- RuAl (Pm-3m, cubic), step (edge ∥ [011]) on the (100) surface (Al termination), unreconstructed, one layer high, from the vicinal (3 -1 1) surface with terraces 6.3 Å wide, third lowest-energy edge termination in PBEsol at midway chemical potentials, whose least coordinated atom is Al with 7 neighbours, with 1 fewer Al atom per period than the crystal and its terraces would have: LDA on rescaled PBEsol geometries (remark: such dipoles came out smaller than the few measured ones) step dipole moment per period (positive if it lowers the work function) -0.878 D
- amorphous TiO2 film surface with an areal OH density of 4.1/nm², reaction O-H* + RuCpEt(CO)2 → O-RuEt(CO)2* + CpH (RuCpEt(CO)2 = dicarbonyl(cyclopentadienyl)(ethyl)ruthenium), A = 1.46 nm² per cell: optB88-vdW//r2SCAN+rVV10 (remark: r2SCAN+rVV10 missed its lab check on barriers; a higher saddle may lie on the way; one patch of a glass that a learned potential made) activation barrier (from the adsorbed state) 1.27 eV, transition-state energy (relative to the separated reactants) 0.10 eV
- gas-phase ion-pair formation e⁻ + VMe3 → VMe2⁺ (rearranged) + CH3⁻ + e⁻: ωB97M-V//ωB97X-D3(BJ) (remark: not checked against measurements) thermochemical threshold energy at 0 K 8.69 eV
- Si2H6 adsorbed on the (111) face of NiSi terminated by both nickel and silicon and already bearing 2.6 silicon adatoms per square nanometer, in-plane cell area 1.16 nm²: r2SCAN+rVV10//rev-vdW-DF2 (remark: the same calculation in rev-vdW-DF2 missed its lab check on clean surfaces) adsorption energy (negative if bound) -0.37 eV
- the gas-phase dissociation Cu(NH2)(acac) → Cu(NH2) + acac, acac: acetylacetonato: PBE0-D3(BJ)//ωB97X-D3(BJ) (remark: not checked against measurements) bond dissociation energy at 0 K 3.32 eV
- TiC (Fm-3m, cubic), randomly located carbon vacancy defects (V_C), 24% of C sites, equivalent to 12.0 per 100 total lattice sites, no thermal vibrations, isotropic average: LDA + Kubo-Greenwood on PBEsol geometries (remark: not checked against measurements) residual resistivity 209 μΩ cm, residual resistivity per defect concentration 17 μΩ cm per % of sites
- Ta(Hf) substitutional point defect at the 180° domain wall with (100) wall plane in FE orthorhombic Pca2_1 HfO2, DW type: tetragonal pattern conserved with no polar-layer offset, charge: +1, defect position in nonpolar parent cell: (0, 0, 0), DW area per defect: 51 Å², DW motion: O stays in its cation tetrahedron: r2SCAN+rVV10 (remark: not checked against measurements; the fixed cell favours places midway through a step; depends on the cell's width; uncorrected for its images' field, which can attract the wall) barrier for the wall to step through the defect (easier direction) 0.548 eV, barrier for the wall to step through the defect (harder direction) 0.550 eV, highest overall climb for the wall to pass the defect (easier direction) 0.548 eV, highest overall climb for the wall to pass the defect (harder direction) 0.550 eV
- breakdown of CF2C(O)CC(CF)O already adsorbed on copper (111) into CF2C(O)CCO* and CF*: optB88-vdW//rev-vdW-DF2 (remark: the same calculation in rev-vdW-DF2 missed its lab check) activation barrier from the adsorbed reactant 0.95 eV
- the reaction CCH2CH2C* → CCH2CHC* + H* on Ir(211): r2SCAN+rVV10//rev-vdW-DF2 (remark: the same calculation in rev-vdW-DF2 missed its lab check) activation barrier from the adsorbed reactant 0.89 eV
- SnO2 (P42/mnm) with Cl on 1.04% of the O sites (5.7×10²⁰ cm⁻³), periodic array of neutral dopants, at the undoped r2SCAN lattice, site symmetry mm2, no spin-orbit coupling: r²SCAN (remark: not checked against measurements; another form is close in energy, and other methods may prefer it) Fermi level above the conduction band edge (undoped host with as many electrons in rigid bands) 0.899 eV, density of states at the Fermi level (undoped host with as many electrons in rigid bands) 1.2e+21 per eV per cm³
- amorphous SiO2 after drying, with 1.4 free OH/nm² and exposed, strained Si centers, O atom (in C5H13AlO; bonded to C and Al, and to Si of the surface) of reacted AlMe2(OiPr) (inserted into a surface Si-O bond), at a coverage of 0.69/nm²: PBEsol ΔSCF on r2SCAN+rVV10 geometries (remark: its lab check passed, but had no case like this; one small patch, and a learned potential made the glass; the surface is metastable, as it has a lower form; other products may be lower) core-level O 1s binding energy (from the vacuum level of the adsorbate-free surface, calibrated to one measured line) 539.23 eV, core-level O 1s binding-energy shift (relative to the substrate's own line) 1.06 eV
- amorphous InGaZnO4, O atom (neighbours Ga at 1.86 Å (which has 4 O), In at 2.09 Å (5 O), In at 2.14 Å (6 O)), pristine, quenched model 8, 1 eV broadening, energies calibrated against the measured ZnO peak: r2SCAN with a full core hole (remark: such values missed their lab check; a learned potential made the glass) onset of the O K-edge absorption (where the cross-section reaches 0.25 Mb) 531.57 eV, centroid of the O K-edge absorption (over 528 to 548 eV) 538.60 eV, peak energy of the O K-edge absorption (1st of 4 peaks) 533.2 eV, peak energy of the O K-edge absorption (2nd of 4 peaks) 538.0 eV, peak energy of the O K-edge absorption (3rd of 4 peaks) 541.0 eV, peak energy of the O K-edge absorption (4th of 4 peaks) 546.2 eV
- indium zinc oxide (amorphous, 1 In per 1 Zn), O atom (bonded to 2 In and 2 Zn; 3.24 Å from the defect) at an O vacancy (charge 0; the missing O was bonded to 3 In and 1 Zn; nearest metals In at 2.0 Å, In at 2.4 Å, Zn at 2.6 Å, In at 2.8 Å and Zn at 3.4 Å): r²SCAN (remark: not checked against measurements; a learned potential made the glass; with the core hole its sign may differ) initial-state O 1s binding-energy shift (relative to its element's mean in the defect-free film) 0.14 eV, initial-state O 1s binding-energy shift (relative to the same atom without the defect) 0.03 eV
- Si vacancy near the SiO2-covered polar faces of 4H-SiC, z = 5.8 Å on the 4H-SiC side of interface 1 (Si-face (0001) 4H-SiC against SiO2), bonded to 4 C atoms: HISS (remark: one site in one model; a metastable level in HSE06; the same calculation in HSE06 missed its lab check) transition level above valence band of 4H-SiC (-1/-2) 2.73 eV
- NbF5 + SiH3N(CH3)2 → Nb(N(CH3)2)F4 + SiH3F (ligand exchange, gas phase): ωB97X-D3(BJ) Nb-N distance (new bond in the first product) 1.90 Å, Nb-N Mayer bond order (new bond in the first product) 1.15, Hirshfeld charge on the Nb in the first product 1.03 e, Si-F distance (new bond in the second product) 1.61 Å, Si-F Mayer bond order (new bond in the second product) 1.06, Hirshfeld charge on the Si in the second product 0.43 e
- gas-phase reaction Al(dmap)I2 → Al(CH3N(CH2)CH3)I2 + CH3CHO, dmap: 1-dimethylamino-2-propoxide: transition-state theory on CCSD(T)//PBE0-D3(BJ) with Lindemann falloff (remark: the same calculation in ωB97M-V missed its lab check on main-group rates; the saddle lies below the separated products) log10 of the rate constant in s⁻¹ (300 °C, in 100 Pa of N2) -10.5
- lone hafnium atom on a free-standing one-layer 1T-PtSe2 membrane with one missing Se atom in the top face: HSE06+rVV10 on r2SCAN+rVV10 geometries (remark: the same calculation in r2SCAN+rVV10 missed its lab check; a lower state that displaces an atom of the sheet isn't counted) binding energy (at its deepest site, against the free atom, positive if bound) 7.99 eV
- non-crystalline In–Ga–Zn oxide with [In]:[Ga]:[Zn] = 1:3:2, O vacancy holding one H (charge 0; as H on metal; the missing O was bonded to 2 Ga and 1 Zn; nearest metals Ga at 1.7 Å, Zn at 2.0 Å, Ga at 2.8 Å, Ga at 3.3 Å and Ga at 3.3 Å): HSE06 on r2SCAN geometries (remark: not checked against measurements; a learned potential made the glass; it may ionize in a larger cell; this form is never the stable one in HSE06) standard deviation of the whole ESR pattern from In, Ga and H hyperfine splittings 83.1 mT, standard deviation of the whole ESR pattern from In, Ga and H hyperfine splittings (without the nucleus that adds most) 27.1 mT, participation ratio of the spin (as a share of a cell of about 170 atoms) 0.033
- TiN (Fm-3m), free-standing 0.48 nm diameter [111] nanowire, 14 atoms per repeat, as Ti7N7: r²SCAN (remark: this method missed its lab check on elements' work functions; magnetic here, unlike the bulk, perhaps spuriously) work function 3.21 eV
- S substituting for Ti at the coincidence interface of C54 TiSi2(001) with bcc Ta(110), one impurity atom per 1.18 nm², supercell of 6:15 surface unit cells, 10.7° in-plane rotation, 1.6% and 0.2% strain applied to tantalum, indexed with a < b < c: RPBE (remark: the same calculation in r2SCAN missed its lab check; an idealized interface, with no sites tried inside the Ta; the conductor would break within itself first) Rice-Wang change in the work of separation per solute atom (negative if embrittling) (solute on the Ta fracture surface) -3.34 eV
- layer of adsorbed C atoms on Si/Ti-terminated C54 TiSi2(131) (lattice parameters a < b < c), in-plane cell area 1.11 nm²: rev-vdW-DF2 (remark: the surface itself rearranges; lies above a mixture of thinner and denser layers in rev-vdW-DF2) work function (3.6 per nm²) 4.61 eV, mean Bader charge per adsorbate (3.6 per nm²) -2.22 e
- β-Si3N4 (P63/m, hexagonal), S_{N} defect, N site at Wyckoff position 2c (3-fold axis), q = +1: r²SCAN distance from S to Si (the 3 nearest Si) 2.09 Å, stretching force constant between S and Si (the 3 nearest Si) 12.2 eV/Å²
- gaseous Htriaz, name: 1,3-diisopropyltriazene: r2SCAN-D4//ωB97X-D3(BJ) (remark: this method's mean absolute error is over its lab check's limit) vertical ionization energy 8.20 eV
- CH3C(CH2)N adsorbed on Al-terminated θ-CuAl2(001): rev-vdW-DF2 shortest bond from adsorbate C to surface Al 2.20 Å, shortest bond from adsorbate N to surface Al 1.90 Å, longest C-H bond length within the adsorbate 1.10 Å, longest C-C bond length within the adsorbate 1.51 Å, C-N bond length within the adsorbate 1.35 Å
- single gas-phase pair of neutral La and W atoms, different orbitals for different spins, lowest state found: scalar-relativistic r2SCAN expectation value of S² (0.4 Å apart) 0.76, expectation value of S² (0.45 Å apart) 0.76, expectation value of S² (0.5 Å apart) 0.76, expectation value of S² (0.6 Å apart) 0.76, expectation value of S² (0.7 Å apart) 8.77, expectation value of S² (0.8 Å apart) 0.76
- W in place of Zr at the 180° domain wall on (010) in polar orthorhombic (Pca21) ZrO2, with the tetragonal pattern reversed and the polar layers in register, which is locally Pbca, charge +2, defect at (0, 0, 0) of the non-polar parent's cell, one defect per 54 Å² of wall: LDA on r2SCAN+rVV10 geometries (remark: not checked against measurements; uncorrected for its images' field, which can attract the wall) binding energy to the wall (positive if they attract) -0.009 eV, size of its energy difference between the two domains 0.002 eV
- 4H-SiC, migration of the iron interstitial, path: the lowest for long-range travel within one plane, charge 0: GGA-PBEsol (remark: a rival form or path lies close; the supercell may bias an open shell's anisotropy; not checked against measurements) lowest principal value of the saddle's elastic dipole less the ground state's orientation average (positive if it expands the crystal) -2.8 eV, middle principal value of the saddle's elastic dipole less the ground state's orientation average (positive if it expands the crystal) 7.3 eV, highest principal value of the saddle's elastic dipole less the ground state's orientation average (positive if it expands the crystal) 15.7 eV
- elementary step Ti(C2H4)I3* → TiI3* + C2H4* on Al-terminated γ-phase TiAl(110): optB88-vdW//rev-vdW-DF2 (remark: the same calculation in rev-vdW-DF2 missed its lab check) activation barrier from the adsorbed reactant 0.43 eV
- the gas-phase dissociative electron attachment e⁻ + CuCl(NH2) → Cu(NH2)⁻ + Cl: ωB97M-V//ωB97X-D3(BJ) (remark: not checked against measurements; the double hybrid and the other functionals disagree) thermochemical threshold energy at 0 K 2.87 eV
- ZrO2 with the antipolar Pbca structure, epitaxially strained to the (111) plane of the polar phase at +2% biaxial strain, in its own lowest-energy orientation: DFT-LDA (remark: not checked against measurements) shortest edge of the pseudocubic cell 5.040 Å, middle edge of the pseudocubic cell 5.067 Å, longest edge of the pseudocubic cell 5.253 Å
- non-crystalline In–Ga–Zn oxide with [In]:[Ga]:[Zn] = 3:2:1, O atom (neighbours Zn at 2.06 Å (which has 5 O), In at 2.15 Å (5 O), In at 2.16 Å (6 O), In at 2.24 Å (6 O); 2.68 Å from the defect) at interstitial H (charge -1; as H on metal; nearest metals In at 1.9 Å, In at 1.9 Å, Zn at 2.7 Å, In at 3.2 Å and In at 3.3 Å): HSE06 ΔSCF on r2SCAN geometries (remark: not checked against measurements; a learned potential made the glass; usually not the lowest form at this charge; without the cell's charged background, about 0.2 eV higher per unit of positive charge) core-level O 1s binding-energy shift (relative to its element's mean in the defect-free film) -0.88 eV
- fluorinated wurtzite ZnO(0001), with 5.6 bridging F per nm², after adsorbing 0.9 HF per nm², 1.08 nm² cell: r2SCAN+rVV10 (remark: a rebuilt layer, which a real surface needn't reach; the polar slab has an unscreened field) highest occupied level of the slab's upper half (relative to vacuum) -6.56 eV, lowest unoccupied level of the slab's upper half (relative to vacuum) -4.93 eV